Relaxed structures from a DFT study of interstitial H at the Cd core of the 30° Shockley partial in CdTe (F-43m)

They can include metastable forms and reference structures, such as a clean host or a free molecule. Learned potentials proposed many of the starting structures, and made any amorphous part.

The defect in the dipole's cell (Cd288HTe288), relaxed in r2SCAN:
577
Lattice="24.8616 -22.7179 1.0841 23.4425 22.7179 -1.3517 0 0 18.5481" pbc="T T T"
Te 14.415 10.808 -0.651
Cd 33.176 11.884 -0.668
Te 30.517 10.899 -0.552
Te 19.814 7.061 -0.489
Te 27.885 7.1 -0.456
Cd 30.54 8.075 -0.53
Te 22.48 10.852 -0.487
Cd 17.101 11.754 -0.545
Cd 25.154 11.812 -0.489
Te 17.147 14.617 -0.531
Te 25.174 14.65 -0.464
Cd 19.836 15.563 -0.466
Cd 27.851 15.622 -0.508
Cd 27.953 4.271 -0.359
Cd 22.488 8.007 -0.449
Te 19.884 18.414 -0.39
Te 27.895 18.455 -0.423
Cd 22.579 19.381 -0.373
Te 30.875 -0.492 -0.135
Cd 17.445 0.378 -0.058
Cd 25.51 0.483 -0.138
Cd 33.488 0.532 -0.123
Te 20.348 -4.243 0.124
Cd 23.002 -3.301 0.057
Cd 31.089 -3.325 0.11
Te 36.627 -4.2 0.21
Te 17.758 -8.028 0.341
Te 33.93 -8.045 0.264
Cd 36.618 -7.073 0.35
Cd 15.04 -3.239 0.339
Cd 12.412 -7.066 0.61
Cd 39.345 -3.37 0.61
Te 9.734 -8.022 0.729
Te 12.396 -4.271 0.687
Cd 7.134 -3.274 0.846
Te 39.59 -0.495 0.904
Te 47.587 -0.491 0.852
Cd 44.942 0.476 0.914
Te 7.231 -0.442 0.961
Cd 4.596 0.506 1.084
Te 4.869 3.34 1.324
Cd 7.593 4.252 1.335
Cd 39.95 4.391 1.321
Te 7.654 7.109 1.441
Te 39.924 7.191 1.405
Cd 37.234 0.773 1.566
Te 13.122 3.174 1.623
Te 37.249 3.527 1.636
Cd 10.373 7.968 1.559
Cd 34.534 8.146 1.625
Te 34.528 10.954 1.642
Te 15.768 7.034 1.742
Cd 13.078 11.784 1.651
Cd 15.779 4.166 1.786
Te 31.897 7.13 1.785
Cd 18.447 7.974 1.824
Te 18.45 10.832 1.781
Te 26.503 10.876 1.828
Cd 21.131 11.78 1.831
Cd 29.172 11.845 1.771
Te 29.18 14.673 1.804
Te 21.264 3.308 1.934
Cd 31.933 4.311 1.867
Te 23.858 7.087 1.876
Cd 26.524 8.043 1.859
Te 21.165 14.628 1.853
Cd 23.846 15.59 1.86
Te 23.897 18.432 1.939
Cd 26.582 19.41 1.904
Cd 13.603 0.304 1.991
Te 29.308 3.306 1.964
Cd 23.926 4.25 1.968
Te 26.871 -0.481 2.185
Te 34.87 -0.491 2.204
Cd 21.503 0.482 2.169
Cd 29.516 0.483 2.169
Te 18.869 -0.479 2.255
Cd 24.396 -18.439 2.439
Te 32.493 -4.258 2.431
Te 24.375 -4.248 2.376
Cd 18.999 -3.301 2.449
Cd 27.039 -3.313 2.366
Te 21.711 -19.412 2.511
Te 24.466 -15.602 2.526
Cd 27.152 -14.656 2.499
Te 27.169 -11.811 2.522
Cd 29.852 -10.883 2.541
Te 21.774 -8.021 2.538
Te 29.845 -8.032 2.488
Cd 24.441 -7.08 2.48
Cd 35.185 -3.354 2.49
Cd 19.169 -14.608 2.62
Te 35.253 -11.876 2.632
Cd 21.813 -10.847 2.565
Cd 32.526 -7.114 2.56
Te 16.365 -4.279 2.623
Te 19.139 -11.791 2.663
Te 37.957 -8.057 2.668
Cd 16.41 -7.087 2.666
Cd 13.767 -10.839 2.845
Te 13.746 -8.031 2.911
Cd 40.656 -7.15 2.856
Te 40.703 -4.285 2.926
Cd 43.419 -3.36 3.014
Cd 11.12 -3.272 3.033
Cd 8.409 -7.066 3.056
Te 8.437 -4.248 3.145
Te 43.591 -0.51 3.221
Cd 40.982 0.524 3.229
Te 11.187 -0.469 3.323
Cd 8.578 0.538 3.26
Te 3.264 -0.466 3.395
Cd 0.617 0.487 3.447
Te 41.18 3.328 3.622
Te 8.949 3.348 3.66
Cd 38.584 8.131 3.736
Cd 11.72 4.174 3.867
Te 11.705 7.044 3.9
Te 35.898 7.228 3.934
Cd 35.853 4.434 3.967
Te 14.412 10.828 3.982
Cd 33.177 11.887 3.969
Te 17.213 3.285 4.147
Cd 14.403 7.95 4.053
Cd 30.54 8.076 4.106
Te 30.518 10.9 4.084
Cd 17.098 11.765 4.092
Cd 25.158 11.813 4.149
Te 17.13 14.625 4.093
Cd 27.854 15.625 4.13
Te 33.283 3.336 4.193
Cd 19.88 4.225 4.244
Te 19.82 7.072 4.156
Te 27.885 7.103 4.178
Cd 22.495 8.013 4.192
Te 22.483 10.856 4.152
Te 25.178 14.651 4.175
Cd 19.823 15.563 4.168
Te 19.883 18.413 4.246
Te 27.897 18.457 4.212
Te 25.302 3.308 4.295
Cd 27.95 4.275 4.27
Cd 22.579 19.38 4.265
Te 14.904 -0.5 4.5
Te 22.867 -0.472 4.496
Te 30.873 -0.497 4.5
Cd 25.513 0.481 4.49
Cd 33.483 0.534 4.506
Cd 17.523 0.475 4.579
Cd 28.405 -18.442 4.731
Te 28.414 -4.255 4.694
Cd 23.012 -3.299 4.688
Cd 31.089 -3.334 4.729
Te 25.707 -19.396 4.752
Cd 20.424 -18.426 4.837
Te 28.485 -15.595 4.814
Cd 31.184 -14.676 4.845
Cd 23.145 -14.644 4.848
Cd 25.818 -10.867 4.836
Te 25.799 -8.028 4.798
Cd 28.472 -7.096 4.796
Te 20.362 -4.253 4.764
Te 36.623 -4.205 4.836
Te 20.465 -15.599 4.93
Te 23.143 -11.809 4.88
Te 31.21 -11.818 4.855
Cd 33.912 -10.93 4.943
Te 33.93 -8.056 4.856
Cd 20.415 -7.076 4.855
Cd 15.023 -3.278 4.941
Cd 17.796 -10.85 4.991
Te 17.758 -8.036 4.979
Cd 36.611 -7.084 4.963
Te 15.116 -11.777 5.152
Cd 12.415 -7.075 5.248
Cd 39.336 -3.373 5.242
Te 12.391 -4.271 5.348
Te 9.734 -8.018 5.367
Cd 7.138 -3.278 5.475
Te 39.59 -0.497 5.54
Te 47.583 -0.493 5.49
Te 7.247 -0.444 5.584
Cd 44.938 0.476 5.55
Cd 4.61 0.507 5.718
Cd 12.488 0.302 5.823
Te 4.88 3.34 5.96
Cd 7.609 4.245 5.99
Cd 39.95 4.39 5.956
Te 39.923 7.191 6.042
Te 7.661 7.103 6.08
Cd 37.235 0.774 6.2
Te 13.036 3.167 6.183
Cd 10.383 7.952 6.236
Te 37.249 3.528 6.272
Cd 34.534 8.148 6.261
Te 34.529 10.956 6.278
Cd 13.073 11.79 6.285
Cd 15.745 4.072 6.442
Te 15.743 6.971 6.378
Te 31.897 7.132 6.422
Te 18.439 10.814 6.413
Cd 29.173 11.843 6.408
Te 29.178 14.67 6.442
Cd 31.934 4.314 6.503
Te 23.864 7.087 6.513
Cd 18.412 7.95 6.463
Cd 26.53 8.041 6.498
Te 26.505 10.875 6.466
Cd 21.119 11.77 6.468
Te 21.157 14.621 6.484
Cd 23.839 15.587 6.495
Cd 26.584 19.407 6.541
Te 21.274 3.306 6.577
Te 29.305 3.318 6.597
Cd 23.934 4.25 6.605
Te 23.897 18.429 6.577
Te 26.866 -0.479 6.821
Te 34.868 -0.486 6.836
Cd 21.516 0.478 6.803
Cd 29.505 0.498 6.787
Te 18.882 -0.473 6.888
Te 24.371 -4.245 7.015
Cd 27.034 -3.31 6.995
Te 21.708 -19.413 7.147
Cd 24.393 -18.44 7.075
Cd 27.149 -14.657 7.13
Cd 29.841 -10.878 7.149
Te 29.843 -8.027 7.125
Cd 24.421 -7.077 7.096
Cd 32.533 -7.12 7.12
Te 32.487 -4.258 7.065
Cd 18.985 -3.3 7.066
Cd 35.176 -3.348 7.101
Te 24.464 -15.602 7.161
Te 27.163 -11.811 7.153
Cd 21.812 -10.85 7.202
Te 21.761 -8.023 7.175
Cd 19.169 -14.609 7.257
Te 35.251 -11.882 7.273
Te 19.138 -11.793 7.303
Te 37.947 -8.052 7.3
Cd 16.414 -7.072 7.297
Te 16.353 -4.269 7.255
Cd 13.768 -10.835 7.482
Cd 40.651 -7.151 7.488
Te 13.751 -8.028 7.55
Te 40.703 -4.285 7.557
Cd 43.419 -3.36 7.649
Cd 8.406 -7.067 7.697
Cd 11.082 -3.209 7.665
Te 8.423 -4.252 7.785
Te 43.59 -0.51 7.859
Cd 8.642 0.43 7.9
Cd 40.982 0.525 7.862
Te 3.268 -0.468 8.025
Cd 0.62 0.485 8.081
Te 11.232 -0.478 8.157
Te 8.93 3.286 8.309
Te 41.179 3.328 8.259
Cd 38.586 8.134 8.373
Cd 11.705 4.021 8.523
Te 11.716 6.943 8.544
Cd 35.856 4.439 8.602
Te 35.899 7.232 8.571
Te 14.408 10.816 8.609
Cd 33.177 11.885 8.606
Cd 14.386 7.935 8.674
Cd 30.541 8.076 8.744
Te 30.518 10.899 8.722
Cd 17.096 11.757 8.723
Te 17.131 14.62 8.72
Te 17.201 3.233 8.79
Te 33.285 3.34 8.83
Te 19.815 7.061 8.785
Te 27.886 7.101 8.819
Cd 22.489 8.006 8.825
Te 22.48 10.851 8.786
Cd 25.155 11.811 8.785
Te 25.174 14.649 8.81
Cd 19.824 15.562 8.801
Cd 27.851 15.622 8.767
Te 25.303 3.31 8.936
Cd 19.852 4.21 8.871
Cd 27.953 4.272 8.913
Te 19.881 18.413 8.882
Te 27.895 18.455 8.851
Cd 22.577 19.38 8.9
Te 14.862 -0.549 8.957
Te 22.865 -0.471 9.14
Te 30.866 -0.452 9.129
Cd 25.511 0.484 9.128
Cd 33.495 0.539 9.142
Cd 17.446 0.378 9.216
Te 28.411 -4.255 9.327
Cd 23.001 -3.3 9.324
Cd 31.064 -3.27 9.323
Te 25.705 -19.398 9.387
Cd 28.403 -18.446 9.362
Te 28.476 -15.598 9.449
Te 25.754 -8.037 9.425
Cd 28.404 -7.099 9.394
Te 20.347 -4.244 9.396
Cd 20.423 -18.429 9.474
Cd 31.175 -14.693 9.473
Cd 23.143 -14.648 9.485
Te 23.142 -11.814 9.518
Te 31.194 -11.828 9.471
Cd 25.818 -10.878 9.471
Te 33.947 -8.057 9.454
Cd 20.416 -7.066 9.498
Te 36.632 -4.181 9.456
Te 20.464 -15.601 9.567
Cd 33.883 -10.95 9.565
Cd 17.795 -10.843 9.627
Te 17.757 -8.028 9.615
Cd 36.639 -7.041 9.595
Cd 15.041 -3.239 9.614
Te 15.117 -11.774 9.788
Cd 12.414 -7.066 9.885
Cd 39.355 -3.364 9.876
Te 9.736 -8.021 10.004
Te 12.397 -4.271 9.962
Cd 7.134 -3.274 10.12
Te 47.585 -0.493 10.126
Te 39.592 -0.492 10.178
Te 7.23 -0.441 10.235
Cd 44.941 0.475 10.186
Cd 4.595 0.505 10.357
Te 4.868 3.34 10.597
Cd 7.592 4.25 10.609
Cd 39.951 4.391 10.593
Te 7.652 7.109 10.713
Te 39.924 7.192 10.679
Cd 37.236 0.777 10.838
Cd 10.377 7.95 10.821
Te 13.12 3.179 10.89
Te 37.248 3.531 10.909
Cd 34.535 8.147 10.9
Te 34.529 10.955 10.916
Cd 13.095 11.775 10.924
Te 15.766 7.035 11.01
Te 18.448 10.834 11.049
Cd 29.172 11.845 11.045
Cd 15.778 4.166 11.057
Cd 31.935 4.313 11.142
Te 31.898 7.132 11.06
Cd 18.445 7.976 11.096
Cd 26.526 8.042 11.135
Te 26.504 10.876 11.103
Cd 21.13 11.78 11.102
Te 21.159 14.629 11.12
Te 29.18 14.673 11.078
Cd 23.842 15.59 11.132
Cd 32.156 -6.865 11.195
Te 21.265 3.308 11.208
Te 29.308 3.313 11.241
Cd 23.927 4.249 11.242
Te 23.859 7.087 11.15
Te 23.895 18.431 11.213
Cd 26.581 19.409 11.178
Cd 13.6 0.307 11.261
Cd 21.504 0.481 11.443
Cd 29.51 0.492 11.449
Te 18.87 -0.48 11.53
Te 26.868 -0.473 11.459
Te 34.87 -0.485 11.479
Te 24.367 -4.247 11.65
Cd 27.023 -3.302 11.621
Cd 24.394 -18.442 11.712
Te 32.478 -4.149 11.691
Cd 19 -3.302 11.723
Cd 35.227 -3.341 11.74
Te 21.709 -19.414 11.785
Te 24.462 -15.604 11.799
Cd 27.147 -14.662 11.771
Te 27.162 -11.814 11.795
Cd 29.858 -10.938 11.786
Cd 21.812 -10.849 11.839
Te 29.736 -8.063 11.756
Te 21.767 -8.022 11.814
Cd 24.43 -7.077 11.755
Cd 19.169 -14.608 11.893
Te 35.262 -11.882 11.878
Te 19.139 -11.791 11.938
Te 37.96 -8.059 11.918
Cd 16.413 -7.087 11.942
Te 16.366 -4.279 11.898
Cd 13.768 -10.839 12.12
Cd 40.67 -7.15 12.119
Te 13.749 -8.03 12.186
Te 40.703 -4.286 12.197
Cd 8.409 -7.066 12.33
Cd 43.422 -3.36 12.288
Cd 11.121 -3.271 12.307
Te 8.438 -4.248 12.419
Te 43.593 -0.511 12.495
Cd 8.577 0.538 12.534
Cd 40.986 0.529 12.501
Te 11.187 -0.467 12.597
Te 3.263 -0.467 12.669
Cd 0.616 0.485 12.721
Te 8.948 3.349 12.935
Te 41.181 3.331 12.896
Cd 38.585 8.131 13.011
H 33.43 -7.68 13.088
Cd 11.72 4.17 13.138
Cd 35.854 4.435 13.242
Te 11.703 7.043 13.171
Te 35.899 7.229 13.209
Cd 33.177 11.887 13.244
Cd 14.405 7.94 13.326
Te 14.42 10.822 13.253
Te 17.212 3.285 13.419
Te 19.818 7.073 13.428
Cd 30.541 8.077 13.381
Te 22.481 10.857 13.425
Te 30.518 10.9 13.359
Cd 17.107 11.766 13.365
Cd 25.157 11.814 13.423
Te 17.131 14.627 13.363
Te 25.175 14.651 13.447
Cd 19.827 15.563 13.44
Cd 27.852 15.624 13.403
Te 33.284 3.335 13.469
Cd 19.879 4.226 13.517
Te 27.885 7.103 13.455
Cd 22.493 8.014 13.465
Te 19.882 18.414 13.521
Te 27.896 18.456 13.485
Cd 22.578 19.38 13.539
Te 25.302 3.31 13.571
Cd 27.951 4.274 13.551
Te 14.903 -0.499 13.771
Te 22.868 -0.471 13.772
Te 30.873 -0.484 13.78
Cd 25.512 0.484 13.769
Cd 33.49 0.535 13.789
Cd 17.523 0.476 13.852
Te 25.704 -19.398 14.026
Cd 28.402 -18.448 14.005
Te 20.362 -4.253 14.04
Te 28.389 -4.234 13.968
Cd 23.011 -3.298 13.968
Cd 31.049 -3.315 14.036
Cd 20.425 -18.425 14.111
Te 28.477 -15.6 14.089
Cd 31.177 -14.699 14.121
Cd 23.144 -14.643 14.124
Te 31.189 -11.829 14.136
Cd 25.821 -10.871 14.117
Te 25.787 -8.03 14.075
Cd 20.42 -7.076 14.137
Cd 28.438 -7.056 14.106
Te 36.628 -4.183 14.117
Te 20.465 -15.598 14.204
Te 23.145 -11.808 14.155
Cd 33.926 -11.162 14.24
Cd 15.023 -3.277 14.215
Cd 17.796 -10.85 14.266
Te 17.762 -8.035 14.256
Cd 36.818 -7.026 14.268
Te 15.117 -11.777 14.426
Te 34.137 -8.209 14.513
Cd 12.415 -7.075 14.522
Cd 39.357 -3.36 14.518
Te 9.734 -8.018 14.642
Te 12.392 -4.271 14.622
Cd 7.137 -3.279 14.748
Te 39.595 -0.49 14.814
Te 47.583 -0.493 14.765
Cd 44.939 0.477 14.824
Te 7.246 -0.444 14.858
Cd 4.609 0.505 14.993
Cd 12.488 0.302 15.097
Te 4.878 3.339 15.234
Cd 39.951 4.391 15.231
Cd 7.607 4.243 15.267
Te 39.924 7.191 15.316
Te 7.659 7.103 15.36
Cd 37.236 0.774 15.478
Te 13.035 3.168 15.457
Te 37.249 3.528 15.547
Cd 10.393 7.906 15.532
Cd 34.534 8.147 15.536
Te 34.529 10.955 15.552
Cd 13.098 11.77 15.566
Cd 15.745 4.07 15.716
Te 15.742 6.97 15.653
Te 31.897 7.131 15.697
Cd 18.412 7.95 15.736
Te 18.44 10.814 15.688
Te 26.503 10.875 15.74
Cd 21.12 11.771 15.742
Cd 29.172 11.843 15.682
Te 29.176 14.67 15.715
Cd 31.933 4.313 15.78
Te 23.862 7.088 15.787
Cd 26.528 8.042 15.773
Te 21.156 14.622 15.758
Cd 23.839 15.587 15.769
Cd 26.584 19.407 15.815
Te 21.272 3.307 15.851
Te 29.307 3.31 15.876
Cd 23.933 4.251 15.881
Te 23.897 18.429 15.851
Te 26.867 -0.473 16.1
Te 34.872 -0.49 16.117
Cd 21.515 0.479 16.079
Cd 29.513 0.489 16.086
Te 18.881 -0.473 16.162
Te 24.369 -4.248 16.293
Te 32.496 -4.234 16.339
Cd 18.985 -3.299 16.343
Cd 27.026 -3.301 16.297
Te 21.708 -19.412 16.422
Cd 24.393 -18.439 16.35
Te 24.463 -15.601 16.436
Cd 27.148 -14.659 16.411
Te 27.166 -11.811 16.433
Te 29.822 -8.04 16.397
Cd 24.435 -7.08 16.396
Cd 35.202 -3.347 16.416
Cd 19.17 -14.608 16.533
Cd 29.85 -10.898 16.465
Cd 21.814 -10.848 16.479
Te 21.77 -8.022 16.455
Te 16.353 -4.268 16.529
Te 35.278 -11.925 16.597
Te 19.14 -11.792 16.577
Te 37.997 -8.066 16.622
Cd 16.414 -7.072 16.572
Cd 32.444 -7.051 16.606
Cd 13.768 -10.836 16.756
Te 13.751 -8.028 16.825
Cd 40.698 -7.146 16.784
Te 40.705 -4.282 16.838
Cd 43.422 -3.357 16.926
Cd 11.081 -3.209 16.939
Cd 8.404 -7.067 16.97
Te 8.423 -4.252 17.058
Te 43.593 -0.508 17.134
Cd 40.984 0.527 17.143
Cd 8.641 0.429 17.174
Te 3.269 -0.468 17.3
Te 11.232 -0.478 17.43
Cd 0.621 0.487 17.355
Te 41.181 3.329 17.534
Te 8.929 3.284 17.584
Cd 38.585 8.133 17.648
Cd 11.707 4.009 17.804
Te 11.721 6.928 17.842
Te 35.898 7.229 17.845
Cd 35.854 4.435 17.879
Cd 14.388 7.93 17.954
Te 17.2 3.233 18.064
Te 33.284 3.334 18.104
Cd 19.851 4.21 18.145
Te 14.861 -0.549 18.232
Te 25.303 3.309 18.211
Te 22.864 -0.471 18.414
Cd 28.404 -18.444 18.638
Te 28.418 -4.256 18.606
Te 25.707 -19.396 18.662
Cd 20.425 -18.427 18.75
Te 28.481 -15.596 18.725
Te 25.794 -8.03 18.712
Cd 28.463 -7.096 18.725
Te 20.466 -15.599 18.842
Cd 31.178 -14.678 18.756
Cd 23.146 -14.644 18.762
Te 23.147 -11.81 18.792
Te 31.207 -11.818 18.775
Cd 25.823 -10.87 18.755
Cd 20.417 -7.066 18.774
Cd 33.9 -10.92 18.871
Cd 17.795 -10.843 18.901
Te 15.117 -11.775 19.062
